Calculations on ordered Ta0.5Nb0.5N in Pmm2, No. 25 (4/4 superlattice) with DFT-PBE yield a mean electron mass of 0.52 electron masses.
With DFT (LDA), we obtain for MoWS2Se2 in P-6m2 (1 + 1 superlattice) a mean electron mass of 0.62 electron masses.
With DFT-r2SCAN, we obtain for NaAgCl2 in P4/nmm, No. 129 (4/4 superlattice) a mean electron mass of 0.49 electron masses.
With WC, we obtain for Sc4AlInN6 in Pmmm, No. 47 (1/1 superlattice) (remark: doubtful) a mean electron mass of 0.37 electron masses.
With DFT-PBEsol, we obtain for AgAlSeS in I212121 (1 + 1 superlattice) a mean electron mass of 0.17 electron masses.
With AM05, we obtain for CsSnClBr2 in Pmmm a mean electron mass of 0.94 electron masses.
Calculations on AlIn2GaN4 in Pm (2 + 2 superlattice) with DFT-r2SCAN yield a mean electron mass of 0.13 electron masses.
Calculations on RbAu3PBr in P3m1, No. 156 with DFT-PBE yield a mean electron mass of 0.14 electron masses.
Calculations on InBN2 in P3m1 with DFT-PBEsol yield a mean electron mass of 0.17 electron masses.
With DFT-r2SCAN, we obtain for BaSrCd4As4 in P-3m1, No. 164 (1/1 superlattice) a mean electron mass of 0.08 electron masses.
With DFT-PBE, we obtain for YTaO4 in I-4m2 (remark: doubtful) a mean electron mass of 0.49 electron masses.
With DFT-PBEsol, we obtain for Sc2InGaAl2N6 in P4mm, No. 99 (1/1 superlattice) a mean electron mass of 0.26 electron masses.